crystal	symmetry	system	theory	result
iron gallium germanide (FeGaGe)	Fddd	(010) facet, 8.5 Å thin film	PET-OMat-S (machine-learned potential)	surface energy 1.12 J/m2
ordered RhIn0.2Al0.8	P4/mmm	(110) facet, 8.4 Å thin film	vdW-DF3-opt2	density of states N(E) averaged over approximately EF ± 0.2 eV 0.461 states/eV per atom
Cd2Zn2SSe3	Amm2	Te on the Se site (Te_Se) (site 2 of 2), 1 in every 12 substituted	SG4	calculated largest eigenvalue gap in the neighborhood of the Fermi level 0.737 eV; calculated gap between the highest occupied and lowest unoccupied levels 0.737 eV
Hf-Pt-Pb compound HfPtPb	-	thin (110)-oriented layer, thickness of about 11 Å, with substitution of the outermost Pb by Ge	GGA-PBEsol	work function Φ 4.16 eV